SG4 run on Cd₃Zn₂MgSeSTe₄ (space group Cm) (remark: doubtful: it includes the strain energy of another functional's geometry) finished: energy of mixing from Mg3Cd3SeSTe4 and Zn3Cd3SeSTe4 in the Cm structure = 7.025 meV/atom